Simulation summary

We ran DFT (LDA) on a Te_{S} center (site 3 of 4) in orthorhombic Nb1 S8 W3 in Pmm2 (1 out of 16) and found that its DOS near E_F (about ±0.4 eV) is 0.250 states/eV per atom.